Q: What does SevenNet-l3i5+D3(BJ) (machine-learned potential) give for AgAlSe$_{4}$Ti in I$\bar{4}$, no. 82?
A: The volume is 25 A^3/atom.

Q: What does PBEsol give for FeIr2Al4 in P42/mmc?
A: The volume is 14 A^3/atom.

Q: What does PBEsol give for Ba2UNiO6 in Fm-3m?
A: The volume is 14 A^3/atom.

Task: estimate the r²SCAN result for Al$_{3}$GaInSb$_{5}$ in Cm, no. 8 (biaxially strained by +0.8% in the (001) plane).
Answer: volume 31 A^3/atom